aluminum antimonide (space group #216), gap: HSE06, wavelength: 775, thickness: 500 / r²SCAN with independent particles and HSE06's gap, at 775 nm / sub-direct-gap refractive index n(775 nm): 3.35 / birefringence at 775 nm (if below the direct band gap): 0.000